When As9Se2S4 in P-1, triclinic is calculated with HSE06+D3(BJ) (remark: doubtful: it includes the strain energy of another functional's geometry), the alloy formation enthalpy from the R-3m parent compounds As3Se2 and As3S2 is 1.649 meV atom⁻¹.